Computed values

Formula & Case & Functional & Remark & Energy above the wurtzite phase [meV per formula unit] \\
\hline
NaCl-type GaN with 4.17% Sr and 4.17% Hf substitution on the cation sublattice & fully relaxed Ga$_{44}$Sr$_2$Hf$_2$N$_{48}$ supercell, one special quasi-random structure & HSE06 on r2SCAN+rVV10 geometries & the same calculation in r2SCAN+rVV10 missed its lab check & 826.9 \\